Simulation summary

When Ba<sub>8</sub>ScHf<sub>3</sub>Ta<sub>4</sub>O<sub>24</sub> (No. 123) is calculated with r2SCAN, the bulk modulus is 177 GPa.
We ran r2SCAN on Ni<sub>2</sub>GaGe<sub>2</sub> (No. 164) and found that its density is 7.83 g/cm³, its energy above competing phases is 148 meV/atom, its cohesive energy is 4.10 eV/atom and its states at Fermi level is 0.57 per eV per atom.
We ran r2SCAN on Li3BN2 (P42/mnm) and found that its computed band gap is 4.0 eV.
When HfIrSi (Pnma) is calculated with r²SCAN, from the Fermi surface, the mean plasma frequency is 2.81 eV.
When ThPt<sub>3</sub>Be<sub>2</sub> (No. 191) is calculated with PBEsol, the volume is 15 Å³/atom.
When Ni<sub>7</sub>Rh<sub>2</sub>O<sub>10</sub> (No. 2) is calculated with r²SCAN+U, the computed band gap is 1.8 eV.
We ran r²SCAN+U on PbTe<sub>2</sub>O<sub>7</sub> (No. 19) and found that its density is 6.28 g/cm³ and its energy above competing phases is 51 meV/atom.
We ran r2SCAN on NaMn<sub>3</sub>Ti<sub>2</sub>Ta<sub>2</sub>O<sub>12</sub> (No. 2) (remark: the magnetic order is undecided) and found that its net moment is 0.2 μB/atom.